Computed values

| compound | space group | case | functional | cost of the cheapest exchange of two atoms by a learned potential, in cells that it relaxed and DFT didn't [eV] | height of the lowest other order in the smallest cells, or in any if it lies clearly below the crystal, by a learned potential, in cells that it relaxed and DFT didn't [meV per atom] |
|---|---|---|---|---|---|
| Li2ZnGa | F-43m | pair: Ga Zn | a learned potential | 0.14 | 6 |
| NaSn2Sb2 | R-3m | pair: Sb Sn | a learned potential | 0.48 | 47 |